| Crystal | System | Functional | Remark | Result |
|---|---|---|---|---|
| MoH(O)$_2$Br + BH$_3$ → MoH$_2$(O)$_2$ + BH$_2$Br (gas-phase ligand exchange) | - | ωB97M-V//ωB97X-D3(BJ) | not checked against measurements | reaction enthalpy at 298 K 60.6 kJ/mol; Gibbs energy of reaction at 100 °C and 1 bar 58.2 kJ/mol; Gibbs energy of reaction at 200 °C and 1 bar 57.7 kJ/mol; Gibbs energy of reaction at 300 °C and 1 bar 57.2 kJ/mol; Gibbs energy of reaction at 400 °C and 1 bar 56.7 kJ/mol |
| clean GaN(10$\bar{1}$0) surface | reaction SiH2Cl2(g) → SiH2Cl* + Cl* (dissociative adsorption; SiH2Cl goes to the Ga atom and Cl to the N atom) at two top atoms that face each other across a trough (bare Ga and bare N), 1.32 nm² slab cell | r²SCAN+rVV10 | - | Bader charge of the reacting Ga atom at the transition state 1.50 e; Bader charge of the reacting N atom at the transition state -1.23 e; Bader charge of the reacting Si atom at the transition state 1.84 e; Bader charge of the reacting Cl atom at the transition state -0.20 e |
| the first transition state in the aqueous cleavage of the Si-Si bond of SiH(OSiH3)2-SiH3 (a cluster model of silicon's native oxide) by water (helped by NH3) | 3 further explicit waters, etchant at 1 mol/L, associative path; at this point: Si-O forms and H transfer | B3LYP-D4/C-PCM | - | Si-Si distance (bond to the leaving group) 2.349 Å; magnitude of the imaginary frequency 661 cm-1; Si-O distance (forming bond) 2.061 Å; angle between the forming bond and the bond to the leaving group 88 degrees |
| C_i near the Al$_2$O$_3$/4H-SiC(0001) interface | 1.0 Å into the amorphous Al2O3 from interface 1, the Si face, (0001), of 4H-SiC against Al2O3, bonded to 1 O + 1 Si at charge +2, bonded to 1 Al + 1 H + 1 O + 1 Si at charge -2 | HSE06 | one site in one model; the defect moves or rebonds away from this site | net spin moment (charge state -2) 0.00 μB; length of the C atom's shortest bond, to H (charge state -2) 1.103 Å; intrinsic atomic orbital (IAO) charge of the C atom (charge state -2) -0.58 e |